Calculated properties

[HSE06] AlSiCN in #156: ν of the strongest IR band at the HSE06 level = 814 cm^-1, maximum IR mode intensity calculated with HSE06 = 2185 km/mol per formula unit, volume-normalized sum of all IR mode intensities calculated with HSE06 = 122.56 km/mol per Å³, fraction of the total IR intensity in the strongest line (HSE06) = 43 %, highest zone-centre vibrational wavenumber from HSE06, excluding the LO shift = 814 cm^-1
[HSE06] Cu2AlBSe4 in #82: ν of the strongest IR band at the HSE06 level = 568 cm^-1, maximum IR mode intensity calculated with HSE06 = 658 km/mol per formula unit, volume-normalized sum of all IR mode intensities calculated with HSE06 = 12.45 km/mol per Å³, fraction of the total IR intensity in the strongest line (HSE06) = 34 %, highest zone-centre vibrational wavenumber from HSE06, excluding the LO shift = 568 cm^-1